Simulation summary

A neutral Sc interstitial (Sc_i) in Sc-Ta compound Sc8Ta (#139) (27-atom cell) was studied in HSE12s, where its DOS within ~0.4 eV of E_F equals 0.944 states/eV per atom.

Within PET-MAD-S 1.6 (machine-learned potential), the (100) surface of Mg3Si2 (P43212) (10.4 Å film) is found to have a specific surface energy of 0.70 J/m2.